Relaxed structures from a DFT study of interstitial Cu at the perfect screw dislocation in ZnSe (F-43m)

They can include metastable forms and reference structures, such as a clean host or a free molecule. Learned potentials proposed many of the starting structures, and made any amorphous part.

The defect in the dipole's cell (CuSe288Zn288, charge +3), relaxed in r2SCAN:
577
Lattice="21.2817 -19.6264 2.0022 20.5827 19.6264 -2.0039 0 0 16.0278" pbc="T T T"
Zn 30.054 10.251 -0.938
Se 13.793 9.325 -0.837
Se 27.723 9.476 -0.743
Zn 16.112 10.13 -0.676
Se 16.119 12.581 -0.682
Se 25.411 6.188 -0.559
Se 20.763 9.383 -0.586
Zn 23.069 10.235 -0.603
Se 23.071 12.688 -0.557
Zn 18.422 13.429 -0.562
Zn 25.381 13.528 -0.628
Se 18.461 6.075 -0.549
Zn 20.761 6.932 -0.511
Zn 18.479 3.625 -0.362
Se 18.407 15.882 -0.421
Zn 20.7 16.741 -0.374
Se 20.611 19.189 -0.09
Zn 16.341 0.338 0.04
Zn 23.227 0.434 0.019
Se 14.081 -0.515 0.143
Se 27.791 -0.387 0.065
Zn 21.042 -2.886 0.314
Se 5.652 2.924 0.317
Se 25.717 -3.645 0.402
Zn 14.105 -2.935 0.542
Zn 28.042 -2.868 0.497
Zn 35.889 3.567 0.511
Zn 7.92 3.8 0.589
Se 7.958 6.227 0.712
Se 30.409 -6.937 0.78
Zn 33.089 0.429 0.829
Se 33.506 2.849 0.834
Zn 11.805 -6.171 0.92
Se 11.802 -3.732 0.939
Se 10.296 9.388 0.935
Zn 32.747 -6.194 1.035
Se 32.759 -3.736 0.994
Zn 10.305 6.931 1.044
Zn 31.222 7 0.977
Se 31.221 9.44 1.046
Zn 12.627 10.158 1.139
Se 9.468 -6.924 1.172
Se 12.67 2.72 1.3
Se 14.966 6.035 1.32
Se 28.884 6.252 1.254
Se 17.286 9.318 1.334
Zn 26.553 10.284 1.281
Zn 14.948 13.401 1.303
Zn 35.069 -2.931 1.385
Zn 7.107 -2.848 1.432
Zn 28.825 3.836 1.363
Zn 17.278 6.865 1.434
Zn 24.237 6.994 1.446
Se 24.243 9.441 1.394
Zn 19.59 10.175 1.413
Se 19.595 12.628 1.436
Se 26.558 12.735 1.354
Se 4.781 -3.641 1.536
Zn 14.972 3.57 1.507
Se 21.938 6.135 1.502
Zn 21.898 13.48 1.457
Se 26.578 2.925 1.624
Se 21.881 15.934 1.604
Se 19.669 2.823 1.671
Zn 21.956 3.689 1.678
Se 6.889 -0.374 1.821
Se 35.055 -0.517 1.88
Zn 2.302 0.438 1.915
Zn 37.312 0.372 1.918
Zn 12.776 0.286 2.046
Zn 19.79 0.384 2.011
Zn 26.644 0.508 2.043
Se 17.515 -0.477 2.064
Se 24.397 -0.397 2.053
Se 20.012 -16.801 2.294
Zn 22.304 -15.935 2.273
Se 22.223 -3.688 2.336
Zn 8.988 0.638 2.256
Zn 4.478 3.746 2.334
Zn 17.572 -2.924 2.359
Zn 24.524 -2.848 2.374
Se 37.116 2.784 2.444
Se 22.282 -13.486 2.453
Zn 17.616 -12.744 2.531
Zn 24.585 -12.634 2.508
Zn 19.933 -9.442 2.542
Se 19.936 -6.985 2.513
Zn 22.242 -6.144 2.492
Se 15.28 -3.76 2.536
Se 17.625 -10.286 2.621
Se 24.591 -10.182 2.561
Se 26.914 -6.893 2.599
Zn 15.29 -6.207 2.647
Se 29.258 -3.621 2.565
Se 9.133 3.009 2.618
Se 15.301 -13.589 2.664
Zn 26.904 -9.35 2.679
Zn 29.243 -6.099 2.748
Zn 12.978 -9.444 2.832
Se 12.974 -6.997 2.896
Se 31.784 -0.44 2.874
Zn 32.43 3.746 2.9
Se 32.396 6.174 2.944
Zn 10.649 -2.857 2.97
Zn 31.607 -2.906 2.966
Se 33.909 -7.015 3.067
Se 11.473 6.079 3.092
Zn 30.051 10.262 3.085
Zn 8.303 -6.085 3.213
Se 10.782 -0.456 3.211
Zn 11.51 3.62 3.21
Se 13.792 9.324 3.168
Se 30.052 3.065 3.343
Zn 13.799 6.869 3.292
Zn 27.704 7.047 3.278
Se 27.72 9.484 3.27
Zn 16.115 10.116 3.319
Se 16.129 12.563 3.295
Se 36.225 -3.778 3.395
Se 8.308 -3.623 3.38
Se 20.762 9.384 3.421
Zn 23.068 10.236 3.404
Zn 18.425 13.428 3.438
Zn 25.38 13.529 3.38
Se 18.46 6.076 3.458
Se 25.408 6.191 3.45
Zn 20.761 6.933 3.495
Se 23.07 12.689 3.451
Zn 38.517 -2.928 3.589
Zn 3.598 -2.845 3.571
Zn 29.896 0.712 3.634
Se 16.184 2.771 3.562
Zn 18.478 3.626 3.644
Zn 25.403 3.753 3.617
Se 18.419 15.881 3.569
Zn 20.71 16.74 3.625
Se 23.129 2.874 3.701
Se 38.454 -0.482 3.899
Se 3.473 -0.394 3.879
Zn 40.728 0.387 3.941
Zn 5.725 0.505 3.873
Se 20.634 19.189 3.898
Se 20.954 -0.436 4.039
Zn 16.343 0.338 4.046
Zn 33.849 0.298 4.022
Zn 23.226 0.435 4.023
Se 27.841 -0.372 4.088
Se 14.082 -0.514 4.15
Se 23.477 -16.749 4.255
Zn 18.834 -15.982 4.331
Zn 21.044 -2.884 4.32
Se 5.653 2.924 4.324
Se 18.748 -3.729 4.372
Se 25.72 -3.639 4.409
Se 18.805 -13.533 4.512
Se 25.756 -13.438 4.512
Zn 21.111 -12.684 4.468
Se 21.11 -10.231 4.541
Se 23.421 -6.932 4.507
Zn 18.767 -6.183 4.516
Zn 14.106 -2.934 4.549
Zn 28.046 -2.858 4.514
Zn 35.904 3.595 4.51
Zn 16.464 -9.466 4.639
Zn 23.418 -9.389 4.558
Se 16.462 -7.014 4.64
Zn 25.732 -6.102 4.58
Zn 7.921 3.799 4.597
Zn 14.159 -12.721 4.704
Zn 28.06 -12.604 4.698
Se 28.072 -10.159 4.701
Se 33.603 2.733 4.744
Se 7.957 6.225 4.719
Se 14.147 -10.271 4.809
Se 30.407 -6.942 4.787
Zn 30.407 -9.401 4.906
Zn 11.807 -6.168 4.93
Se 11.803 -3.729 4.947
Se 10.293 9.383 4.942
Zn 32.743 -6.185 5.041
Se 32.743 -3.736 5.011
Zn 31.227 6.986 4.989
Zn 10.304 6.927 5.052
Se 31.223 9.428 5.057
Zn 12.622 10.151 5.145
Se 9.467 -6.916 5.185
Se 12.669 2.72 5.307
Se 14.965 6.035 5.326
Se 28.884 6.253 5.264
Se 17.281 9.321 5.342
Zn 26.548 10.289 5.292
Zn 14.961 13.334 5.288
Zn 35.061 -2.949 5.389
Zn 7.106 -2.848 5.442
Zn 28.832 3.834 5.375
Zn 17.277 6.868 5.442
Se 24.24 9.443 5.403
Zn 19.586 10.176 5.419
Se 19.589 12.63 5.443
Se 26.556 12.738 5.364
Se 4.779 -3.64 5.545
Zn 14.971 3.57 5.514
Se 21.935 6.136 5.509
Zn 24.232 6.996 5.454
Zn 21.894 13.481 5.465
Se 26.579 2.927 5.63
Se 21.875 15.936 5.615
Se 19.665 2.823 5.678
Zn 21.951 3.689 5.683
Se 6.887 -0.374 5.831
Se 35.037 -0.551 5.909
Zn 37.292 0.328 5.936
Zn 2.32 0.441 5.913
Zn 19.788 0.383 6.016
Zn 26.638 0.506 6.038
Se 17.513 -0.478 6.071
Se 24.391 -0.398 6.055
Zn 12.776 0.286 6.053
Se 20.014 -16.799 6.302
Zn 22.306 -15.935 6.281
Se 22.222 -3.687 6.344
Zn 8.985 0.637 6.268
Zn 4.479 3.747 6.341
Zn 17.571 -2.925 6.366
Zn 24.524 -2.849 6.381
Se 37.117 2.763 6.444
Se 22.283 -13.486 6.461
Zn 17.631 -12.735 6.539
Zn 24.585 -12.636 6.515
Zn 19.937 -9.438 6.55
Se 19.938 -6.982 6.521
Zn 22.243 -6.143 6.5
Se 15.279 -3.762 6.543
Se 17.629 -10.279 6.629
Se 24.589 -10.185 6.568
Se 26.907 -6.9 6.606
Se 29.244 -3.639 6.574
Se 9.132 3.008 6.626
Se 15.319 -13.571 6.67
Zn 26.901 -9.355 6.685
Zn 15.289 -6.209 6.655
Zn 12.978 -9.447 6.842
Zn 29.234 -6.108 6.752
Se 31.68 -0.468 6.79
Zn 32.455 3.639 6.842
Se 12.974 -7 6.904
Se 32.408 6.093 6.922
Zn 10.649 -2.857 6.979
Zn 31.583 -2.88 6.994
Se 33.904 -7.025 7.072
Se 11.473 6.077 7.1
Zn 30.052 10.253 7.093
Zn 8.301 -6.082 7.226
Se 10.781 -0.456 7.219
Zn 11.51 3.618 7.218
Se 13.791 9.32 7.174
Se 36.275 -3.86 7.338
Se 30.056 3.026 7.336
Zn 13.799 6.866 7.299
Zn 27.701 7.047 7.283
Se 27.718 9.484 7.277
Zn 16.113 10.117 7.335
Se 16.121 12.565 7.319
Se 8.307 -3.621 7.39
Se 20.758 9.385 7.429
Zn 23.064 10.237 7.412
Zn 18.42 13.424 7.448
Zn 25.376 13.53 7.389
Se 18.457 6.077 7.466
Se 25.405 6.191 7.456
Zn 20.758 6.933 7.502
Se 23.066 12.69 7.459
Zn 38.538 -2.941 7.586
Zn 3.593 -2.844 7.58
Zn 29.854 0.664 7.631
Se 16.183 2.77 7.57
Zn 25.396 3.752 7.618
Se 18.41 15.878 7.585
Zn 20.702 16.74 7.638
Se 23.123 2.873 7.706
Zn 18.476 3.627 7.651
Se 38.524 -0.492 7.874
Se 3.465 -0.393 7.892
Zn 40.78 0.393 7.929
Zn 5.719 0.504 7.885
Se 20.619 19.188 7.922
Se 20.949 -0.439 8.045
Zn 33.611 0.34 7.974
Zn 23.22 0.434 8.025
Se 27.789 -0.384 8.101
Zn 16.341 0.337 8.053
Se 14.08 -0.516 8.158
Se 23.479 -16.748 8.264
Zn 18.828 -15.993 8.341
Zn 21.04 -2.887 8.327
Se 5.652 2.923 8.332
Se 18.744 -3.733 8.379
Se 25.713 -3.646 8.419
Se 18.805 -13.54 8.521
Se 25.756 -13.437 8.52
Zn 21.11 -12.688 8.476
Se 21.109 -10.234 8.549
Se 23.418 -6.936 8.515
Zn 18.763 -6.187 8.524
Zn 28.038 -2.86 8.516
Zn 35.905 3.57 8.498
Zn 16.459 -9.473 8.647
Zn 23.416 -9.392 8.566
Se 16.458 -7.021 8.648
Zn 25.729 -6.107 8.588
Zn 14.105 -2.936 8.557
Zn 7.92 3.798 8.605
Zn 14.153 -12.739 8.707
Zn 28.06 -12.605 8.705
Se 28.07 -10.161 8.709
Se 7.957 6.225 8.727
Se 14.143 -10.287 8.816
Se 30.401 -6.949 8.793
Se 33.59 2.718 8.766
Zn 30.404 -9.407 8.914
Zn 11.805 -6.172 8.938
Zn 32.733 -6.195 9.048
Se 32.74 -3.751 9.021
Se 11.802 -3.733 8.955
Zn 31.241 6.943 8.968
Se 10.294 9.382 8.95
Zn 10.304 6.926 9.059
Se 31.227 9.395 9.053
Se 9.467 -6.923 9.194
Zn 12.624 10.147 9.152
Zn 35.099 -3.102 9.307
Se 12.669 2.719 9.315
Zn 28.829 3.826 9.345
Se 14.965 6.035 9.334
Se 28.886 6.243 9.26
Zn 26.546 10.288 9.298
Zn 14.955 13.353 9.316
Se 17.28 9.323 9.356
Se 24.238 9.443 9.409
Zn 19.585 10.176 9.429
Se 26.554 12.737 9.37
Zn 7.103 -2.847 9.45
Se 35.17 -0.687 9.521
Zn 14.971 3.57 9.522
Se 21.933 6.135 9.516
Zn 17.276 6.869 9.452
Zn 24.23 6.995 9.459
Se 19.587 12.63 9.454
Zn 21.891 13.481 9.474
Se 4.776 -3.639 9.553
Se 26.572 2.927 9.63
Se 21.871 15.936 9.625
Se 19.663 2.822 9.685
Zn 21.949 3.689 9.69
Se 6.885 -0.374 9.84
Zn 37.356 0.335 9.887
Zn 2.308 0.438 9.93
Zn 19.785 0.382 10.023
Zn 26.609 0.508 10.044
Se 17.511 -0.48 10.078
Se 24.37 -0.403 10.064
Zn 12.776 0.286 10.06
Se 20.015 -16.8 10.313
Zn 22.305 -15.932 10.291
Zn 8.985 0.637 10.276
Zn 4.478 3.747 10.349
Se 22.216 -3.692 10.351
Zn 17.569 -2.927 10.373
Zn 24.516 -2.853 10.386
Se 22.283 -13.484 10.47
Zn 17.622 -12.745 10.544
Zn 24.585 -12.634 10.523
Se 19.933 -6.988 10.528
Zn 22.239 -6.148 10.507
Se 37.089 2.743 10.456
Se 17.624 -10.289 10.636
Se 24.592 -10.182 10.576
Zn 19.932 -9.444 10.557
Se 26.916 -6.893 10.613
Se 15.277 -3.767 10.55
Se 29.272 -3.617 10.573
Se 9.133 3.008 10.633
Se 15.311 -13.593 10.676
Zn 26.904 -9.349 10.692
Zn 15.286 -6.214 10.662
Zn 12.974 -9.459 10.847
Zn 29.246 -6.091 10.756
Se 12.971 -7.01 10.911
Se 31.868 -0.41 10.948
Zn 32.408 3.605 10.857
Se 32.4 6.07 10.928
Zn 10.648 -2.858 10.985
Zn 31.615 -2.833 10.998
Se 33.906 -7.029 11.079
Se 11.473 6.078 11.108
Zn 30.054 10.245 11.084
Zn 8.299 -6.084 11.231
Se 10.781 -0.457 11.225
Zn 11.511 3.619 11.225
Se 13.792 9.322 11.183
Se 30.024 2.993 11.316
Zn 13.8 6.868 11.307
Zn 27.703 7.043 11.279
Se 27.719 9.48 11.279
Zn 16.112 10.126 11.346
Se 16.117 12.576 11.339
Se 36.24 -3.829 11.384
Se 8.306 -3.623 11.396
Se 20.76 9.384 11.437
Zn 23.065 10.236 11.419
Zn 25.376 13.529 11.396
Zn 29.862 0.611 11.529
Se 18.458 6.077 11.475
Se 25.406 6.191 11.461
Zn 20.759 6.933 11.51
Se 23.066 12.689 11.466
Zn 18.419 13.428 11.458
Zn 38.522 -2.947 11.598
Zn 3.59 -2.845 11.589
Se 16.184 2.77 11.578
Zn 25.394 3.753 11.619
Se 18.401 15.882 11.597
Zn 20.697 16.739 11.647
Se 23.122 2.872 11.713
Zn 18.477 3.626 11.66
Cu 34.933 -0.635 11.756
Se 38.456 -0.494 11.907
Se 3.463 -0.395 11.902
Zn 5.717 0.504 11.893
Se 20.608 19.188 11.929
Zn 23.21 0.434 12.035
Zn 40.733 0.381 11.951
Se 20.942 -0.441 12.054
Se 27.797 -0.39 12.088
Zn 16.341 0.337 12.061
Se 14.081 -0.517 12.165
Se 23.477 -16.75 12.272
Zn 21.037 -2.889 12.335
Se 5.652 2.924 12.339
Zn 18.809 -16.003 12.35
Se 18.742 -3.736 12.386
Se 25.713 -3.65 12.422
Se 18.795 -13.55 12.528
Se 25.756 -13.438 12.528
Zn 21.102 -12.694 12.483
Se 23.417 -6.939 12.521
Zn 18.76 -6.19 12.531
Zn 28.035 -2.864 12.502
Zn 35.887 3.546 12.533
Se 21.105 -10.24 12.556
Zn 23.413 -9.395 12.572
Zn 25.728 -6.11 12.592
Zn 14.104 -2.937 12.563
Zn 7.92 3.8 12.612
Zn 14.145 -12.754 12.71
Zn 28.06 -12.604 12.712
Se 28.071 -10.159 12.716
Zn 16.454 -9.48 12.654
Se 16.455 -7.027 12.655
Se 7.958 6.227 12.733
Se 14.139 -10.3 12.823
Se 30.404 -6.943 12.799
Zn 30.405 -9.404 12.92
Zn 11.805 -6.174 12.942
Se 33.5 2.82 12.887
Se 32.76 -3.754 13.017
Se 11.802 -3.735 12.96
Zn 32.984 0.416 12.973
Zn 31.234 6.958 12.96
Se 10.295 9.387 12.957
Zn 32.741 -6.206 13.056
Zn 10.305 6.93 13.066
Se 31.224 9.407 13.053
Se 9.468 -6.929 13.193
Zn 12.627 10.152 13.161
Se 12.67 2.72 13.322
Zn 28.821 3.823 13.332
Se 14.966 6.036 13.342
Se 28.887 6.24 13.259
Zn 26.55 10.284 13.302
Zn 14.953 13.382 13.335
Zn 35.089 -3.009 13.384
Se 17.281 9.325 13.363
Se 24.241 9.441 13.415
Zn 19.587 10.177 13.436
Se 26.557 12.734 13.375
Zn 7.103 -2.848 13.456
Zn 14.972 3.571 13.529
Se 21.937 6.134 13.523
Zn 17.276 6.871 13.458
Zn 24.234 6.993 13.467
Se 19.589 12.631 13.46
Zn 21.893 13.481 13.481
Se 4.776 -3.64 13.56
Se 26.57 2.924 13.633
Se 21.871 15.936 13.63
Se 19.667 2.821 13.693
Zn 21.953 3.688 13.699
Se 6.885 -0.374 13.847
Zn 37.303 0.334 13.95
Zn 2.3 0.437 13.935
Se 35.063 -0.624 14.002
Zn 19.787 0.382 14.035
Zn 26.614 0.506 14.038
Se 17.512 -0.48 14.087
Se 24.376 -0.404 14.067
Zn 12.776 0.286 14.067
Se 20.003 -16.806 14.319
Zn 22.297 -15.938 14.295
Zn 8.984 0.637 14.282
Se 22.218 -3.692 14.357
Zn 17.569 -2.927 14.38
Zn 24.52 -2.854 14.392
Zn 4.477 3.746 14.354
Se 22.278 -13.489 14.476
Zn 24.582 -12.637 14.53
Se 19.933 -6.99 14.534
Zn 22.238 -6.148 14.513
Se 37.095 2.753 14.474
Zn 17.61 -12.754 14.551
Se 17.62 -10.295 14.642
Se 24.59 -10.185 14.582
Zn 19.928 -9.448 14.563
Se 26.914 -6.895 14.62
Se 15.277 -3.765 14.557
Se 29.257 -3.623 14.578
Se 9.133 3.008 14.64
Se 15.296 -13.608 14.685
Zn 26.902 -9.352 14.7
Zn 15.286 -6.212 14.668
Zn 12.974 -9.455 14.85
Zn 29.243 -6.101 14.765
Se 12.972 -7.007 14.916
Zn 32.387 3.749 14.909
Zn 10.648 -2.858 14.99
Zn 31.608 -2.929 14.982
Se 31.771 -0.434 14.989
Se 32.385 6.175 14.962
Se 33.911 -7.023 15.089
Se 11.474 6.08 15.114
Zn 8.302 -6.087 15.233
Se 10.781 -0.457 15.231
Zn 11.511 3.621 15.231
Se 30.016 3.062 15.338
Zn 13.8 6.87 15.314
Zn 27.71 7.038 15.287
Se 36.232 -3.801 15.429
Se 8.307 -3.625 15.399
Zn 29.794 0.713 15.539
Zn 38.519 -2.941 15.617
Zn 3.59 -2.845 15.595
Se 16.185 2.77 15.584
Zn 25.404 3.751 15.632
Se 23.13 2.872 15.722
Se 38.464 -0.49 15.93
Se 3.46 -0.394 15.906
Zn 5.715 0.504 15.898
Zn 40.736 0.385 15.965
Se 20.954 -0.438 16.062
Se 23.476 -16.75 16.276
Zn 18.815 -15.996 16.356
Se 18.746 -3.732 16.393
Se 18.795 -13.545 16.534
Se 25.756 -13.437 16.533
Zn 21.102 -12.691 16.489
Se 23.419 -6.936 16.528
Zn 18.764 -6.185 16.537
Se 21.106 -10.237 16.562
Zn 23.414 -9.393 16.579
Zn 25.73 -6.107 16.601
Zn 14.153 -12.731 16.721
Zn 28.06 -12.602 16.719
Se 28.073 -10.156 16.723
Zn 16.46 -9.47 16.659
Se 16.459 -7.019 16.661
Se 14.144 -10.28 16.829
Zn 30.408 -9.399 16.928
